formula  space group  case  theory  result
KCeI4  C2/m, no. 12  -  HSE06  computed minimum direct band gap 3.53 eV
Ag3Zr2F14  P-1, no. 2  -  r2SCAN  VB1–VB2 splitting in the spin channel of the VBM 0.04 eV
Mn2AlCr3S8  R-3m, no. 166  -  r2SCAN  total magnetic moment per atom 0.00 Bohr magnetons per atom
CaZnF4  P21/c, no. 14  -  r2SCAN  principal EFG component V_zz at the Ca site 3.87 ×10²¹ V/m²; (V_xx − V_yy)/V_zz at the Ca site 0.62; Ca quadrupolar coupling constant C_Q (absolute value) 3.82 MHz; highest nuclear quadrupole resonance frequency of calcium 0.786 MHz; principal EFG component V_zz at the Zn site 5.56 ×10²¹ V/m²; (V_xx − V_yy)/V_zz at the Zn site 0.93
CaY5Mg6  Immm, no. 71  -  r2SCAN  mean net atomic charge of Ca from Bader analysis 1.21 e; mean net atomic charge of Y from Bader analysis 0.97 e; mean net atomic charge of Mg from Bader analysis -1.01 e
BaCuZnGe2  I-4m2, no. 119  -  r2SCAN  bulk elastic modulus 66 GPa
Bi2Cu2ZrO4S2  I4/mmm, no. 139  -  r2SCAN shifted to the HSE06 gap + SOC  static index of refraction (electronic only) 3.12; optical dielectric constant 9.72; RI at 589 nm 4.19; static electronic birefringence 0.035; refractive-index anisotropy at 589 nm 0.538; threshold energy for direct absorption of 1 per micrometer 1.42 eV
Zr5Ga3S  P63/mcm  -  r2SCAN  intraband plasma frequency 2.29 eV; r.m.s. Fermi speed 2.54 ×10⁵ m/s; ρ_0λ product 25.6 ×10⁻¹⁶ Ω m²; smallest principal plasma frequency 2.11 eV; maximum plasma frequency 2.63 eV; ρλ product along the best axis 18.4 ×10⁻¹⁶ Ω m²
Na2SiS3  P21/c, no. 14  -  r2SCAN  minimum silicon–sulfur bond distance d_min 2.08 Å; minimum sodium–sulfur bond distance d_min 2.78 Å
MnRuPdGa  F-43m, no. 216  -  r2SCAN  reflection dip wavelength λ_dip 670 nm; reflectance at the dip 47 %
SrRhIrSn2  P4/nmm, no. 129  119Sn Mössbauer spectrum  r2SCAN  ⟨δ⟩ relative to CaSnO3 or SnO2 1.66 mm/s
Fr2MnI6  Fm-3m, no. 225  -  r2SCAN+U+rVV10  total magnetic moment per atom 0.34 Bohr magnetons per atom
Sr2CaBi2  P-3m1  -  r2SCAN+rVV10  effective mass of electrons 0.14 m_0
CuNi3Se6  R3, no. 146  -  r2SCAN  real relative permittivity (n² − k²) at 633 nm -9.2; Im(ε) at 633 nm 23
La2RhAgIn  P21/m, no. 11  -  r2SCAN  average interband ε₂ between 800 and 2500 nm 38
La6FeTe2  P-62m, no. 189  -  r2SCAN+rVV10  ΔH_f -0.75 eV per atom